According to HISS, a (110)-oriented surface of MnRh2Ga [Fm-3m] (10.6-Å-thick slab) (remark: doubtful: it includes the strain energy of another functional's geometry) has a surface energy σ of 1.9 J/m^2.
At the HSE06 level, a (010)-oriented surface of K2AgAuS2 [C2/m] (9.5-Å-thick slab) shows a surface energy σ of 0.2 J/m^2.
At the HISS level, a (11-20)-oriented surface of BaAgZn2 [R3m] (11.2-Å-thick slab) (remark: doubtful: it includes the strain energy of another functional's geometry) shows a surface energy σ of 0.7 J/m^2.
At the HSE06 level, the (100) surface of Ti2Ge [P4/nmm] (11.0 Å film) (remark: doubtful: it includes the strain energy of another functional's geometry) shows a surface energy σ of 2.2 J/m^2.
According to GGA-PBEsol, a (100)-oriented surface of Y4AsTe3 [I4/mmm] (15.0-Å-thick slab) has a surface energy σ of 0.5 J/m^2.
At the r²SCAN level, the (110) surface of RuRhAl2 [Fm-3m] (10.5 Å film) shows a surface energy σ of 2.4 J/m^2.
At the r²SCAN level, a (100)-oriented surface of Ta3Pd [Cmmm] (10.3-Å-thick slab) shows a surface energy σ of 2.7 J/m^2.
According to PET-OMat-S (machine-learned potential), the (100) surface of ZrTiSn [I4/mmm] (5.9 Å film) has a surface energy σ of 1.7 J/m^2.
According to r²SCAN, a (101)-oriented surface of SrNi4In2 [I4/mcm] (11.0-Å-thick slab) has a surface energy σ of 1.2 J/m^2.
According to OFR2, a (001)-oriented surface of RhPt [P4/nmm] (7.7-Å-thick slab) (remark: doubtful: it includes the strain energy of another functional's geometry) has a surface energy σ of 1.9 J/m^2.
According to HSE06, a (100)-oriented surface of Li2RaGeSe4 [I-42m] (3.5-Å-thick slab) has a surface energy σ of 0.4 J/m^2.
According to PET-OMat-S (machine-learned potential), a (110)-oriented surface of TiV5 [C2/m] (10.9-Å-thick slab) has a surface energy σ of 2.3 J/m^2.
According to mBEEF, a (11-20)-oriented surface of MgCu2In [P6_3/mmc] (10.9-Å-thick slab) (remark: doubtful: it includes the strain energy of another functional's geometry) has a surface energy σ of 1.1 J/m^2.
According to GGA-PBEsol, a (010)-oriented surface of Ca2YAu2AgIn3 [Amm2] (6.8-Å-thick slab) has a surface energy σ of 1.0 J/m^2.
According to r²SCAN, a (110)-oriented surface of ScZr4N5 [I4/m] (20.3-Å-thick slab) has a surface energy σ of 2.3 J/m^2.
At the PBEsol+SOC level, a (100)-oriented surface of UMn4P2 [P4_2/mnm] (3.5-Å-thick slab) (remark: doubtful) shows a surface energy σ of 2.7 J/m^2.
At the HSE06 level, a (001)-oriented surface of BaTiS4 [C2/c] (8.3-Å-thick slab) shows a surface energy σ of 0.3 J/m^2.
According to r²SCAN, a (010)-oriented surface of SrCuInSe3 [P2_1/m] (8.1-Å-thick slab) has a surface energy σ of 0.4 J/m^2.
At the PET-OMat-S (machine-learned potential) level, a (001)-oriented surface of Zr2TiRh3 [Immm] (14.6-Å-thick slab) shows a surface energy σ of 1.3 J/m^2.
According to rev-vdW-DF2, the (110) surface of MgAg2Cu [Fm-3m] (11.1 Å film) (remark: doubtful: it includes the strain energy of another functional's geometry) has a surface energy σ of 1.1 J/m^2.
At the r²SCAN level, a (100)-oriented surface of VRu4Ge3 [I4/mmm] (8.4-Å-thick slab) shows a surface energy σ of 1.4 J/m^2.
According to HSE06, a (010)-oriented surface of LaPdGa2Si [Imm2] (12.6-Å-thick slab) (remark: doubtful: it includes the strain energy of another functional's geometry) has a surface energy σ of 1.2 J/m^2.
According to HSE06, a (110)-oriented surface of B27 titanium monosilicide (6.3-Å-thick slab) (remark: doubtful: it includes the strain energy of another functional's geometry) has a surface energy σ of 2.0 J/m^2.
According to vdW-DF-C09, the (100) surface of KMnTe2 [I-4m2] (4.3 Å film) (remark: doubtful: it includes the strain energy of another functional's geometry) has a surface energy σ of 0.5 J/m^2.